TiTaRu4Al2 (space group R-3m), (11-20) surface plane, 8.6 Å thick film by DFT (PBEsol) → surface energy γ 2.8 J m⁻²
Mg4ZnO5 (space group I4/mmm), (110) surface, 6.3 Å film by DFT (PBEsol) → surface energy γ 1.0 J m⁻²
Pb6S3SeTe2 (space group P2/m), (110) surface plane, 7.6 Å thick film by PET-OMat-S (machine-learned potential) → surface energy γ 0.3 J m⁻²
PtNiSi2 (space group Pmn2_1), (100) surface plane, 7.0 Å thick film by PET-OMat-S (machine-learned potential) → surface energy γ 1.5 J m⁻²